Simulation summary

At the ωB97X-D3(BJ) level, the gas-phase ligand exchange IrH2F4 + AlH3 → IrH3F3 + AlH2F (remark: a species has a lower, rearranged form) shows a distance between the Ir and F atoms of the reacting bond in the first reactant of 1.89 Å, a MBO(Ir–F) for the reacting bond in the first reactant of 0.82 and an Ir Hirshfeld charge (first reactant) of 0.66 e.
According to ωB97X-D3(BJ), the saddle point for the gas-phase Ir(CH3)F5 + Al(CH3)3 → Ir(CH3)2F4 + Al(CH3)2F ligand-exchange reaction (quartet path, step 2 of 2) has a scissile Ir–F bond distance of 2.63 Å, an Ir-F Mayer bond order (bond broken by the reaction) of 0.10, a scissile Al–C bond distance of 4.15 Å, an Al-C Mayer bond order (bond broken by the reaction) of 0.00, a d(Ir–C) for the bond formed by the reaction of 2.92 Å and a bond order (Mayer) of the Ir–C bond formed on going from reactants to products of 0.23.
According to ωB97X-D3(BJ), the product complex of the gas-phase protolysis IrF6 + PH3 → Ir(PH2)F5 + HF (quartet) has a scissile Ir–F bond distance of 3.48 Å, an Ir-F Mayer bond order (bond broken by the reaction) of 0.03, a scissile H–P bond distance of 2.82 Å, a H-P Mayer bond order (bond broken by the reaction) of 0.00, a d(Ir–P) for the bond formed by the reaction of 2.36 Å and a bond order (Mayer) of the Ir–P bond formed on going from reactants to products of 0.83.